Compound & Case & Functional & Remark & Photon energy at which the O K-edge absorption cross section first reaches 0.25 Mb [eV] & O K-edge XAS intensity-weighted average energy (IWAE, 528–548 eV) [eV] & O K-edge XANES peak energy (peak 1 of 4) [eV] & hν at the 2nd of 4 O K-edge absorption maxima [eV] & E$_{peak}$ (O K-edge absorption, peak 3 of 4) [eV] & Oxygen K-edge absorption peak energy (4th of 4 peaks) [eV] \\
\hline
amorphous InGaZnO4 & O atom (neighbours Ga at 1.88 Å (which has 5 O), Zn at 1.93 Å (5 O), In at 2.13 Å (6 O)), defect-free, quenched sample 7, 1 eV broadening, energy scale calibrated to ZnO's measured peak & LAK with a full core hole on r2SCAN geometries & such values missed their lab check; a learned potential made the glass & 531.65 & 538.81 & 533.6 & 535.2 & 540.8 & 547.3 \\